DFT results

Q: What does GGA-PBE give for a neutral oxygen vacancy in cristobalite-type boron arsenate [I-4] (30 atoms/cell)?
A: The largest shift of a host atom is 0.463 Å.

Q: What does GGA-PBEsol give for ZrWC₂ [R-3m]?
A: The density of states within about 0.4 eV of the Fermi level is 0.295 states/eV per atom.

Q: What does GGA-PBEsol give for the (11-20) surface of GaAlAsSb [P3m1] (6.3 Å film)?
A: The ionization energy is 5.10 eV.

Task: estimate the GGA-PBEsol result for Ga₅P₂As₃ (11-20) [R3m] (5.9 Å slab).
Answer: mean distance to the nearest neighbour 2.389 Å, distance between the film's outermost nuclei 4.514 Å and shortest distance between two atoms 2.320 Å

Q: What does GGA-PBEsol give for Fe2Co3PtNi2 [Fmm2]?
A: The density is 11.10 g/cm³, the mean distance to the nearest neighbour is 2.478 Å, the lattice constant a is 5.047 Å, the lattice constant b is 8.145 Å, the lattice constant c is 8.744 Å and the mean distance from Pt to its 12 nearest neighbours is 2.524 Å.

Q: What does HSE06@PBE give for the (010) surface of Cd2SnO4 [Pbam] (14.9 Å film)?
A: The electron affinity is 5.25 eV.

Q: What does LDA give for a neutral iron-on-manganese antisite in MnFe [Pm-3m] (32 atoms/cell)?
A: The mean outward shift of the defect site's first shell of neighbours is -0.003 Å and the largest shift of a host atom is 0.010 Å.

Task: estimate the GGA-PBEsol result for FeCoB₂ (100) [Pmn2₁] (6.0 Å slab).
Answer: density of states within about 0.2 eV of the Fermi level 0.641 states/eV per atom, spin polarisation near the Fermi level -60.99 % and largest spin moment on one atom 1.699 μB

Task: estimate the GGA-PBE result for Sr₂RuPbO₆ [C2/m].
Answer: mean distance from Ru to its 6 nearest neighbours 2.053 Å and mean distance from Pb to its 6 nearest neighbours 2.233 Å

Q: What does LDA give for BN [P-6m2] (remark: doubtful: it includes the strain energy of another functional's geometry)?
A: The formation energy is -1.53 eV per atom.
When BN (hexagonal, P63/mmc) is measured, the formation enthalpy is -60.2 kcal/mol (298 K, fluorine combustion calorimetry).

Task: estimate the GGA-PBEsol result for a scandium-on-zirconium substitution in Ba₂ZrTaO₆ [Fm-3m] (substitution level 1/4) (remark: doubtful).
Answer: density of states within about 0.4 eV of the Fermi level 0.165 states/eV per atom

Task: estimate the HSE result for K₂ReI₄Cl₂ [I4/mmm].
Answer: magnetic moment 0.33 μB per atom

Task: estimate the r²SCAN result for MnZnS₂ (11-20) [P3m1] (7.7 Å slab) (remark: not the ground state).
Answer: electron affinity 3.83 eV

Q: What does SevenNet-l3i5 (machine-learned potential) give for a neutral Hf vacancy (site 2 of 2) in Hf3ZrO8 [Pmm2] (24-atom cell, from the pure elements)?
A: The formation energy is 16.37 eV.

Task: estimate the GGA-PBE result for MgIn₂N₂ (11-20) [R-3m] (5.0 Å slab).
Answer: mean distance to the nearest neighbour 2.121 Å, distance between the film's outermost nuclei 3.586 Å and shortest distance between two atoms 2.069 Å

Task: estimate the PBE0@PBE result for a 2D sheet of Ge₂TeS.
Answer: electron affinity 2.78 eV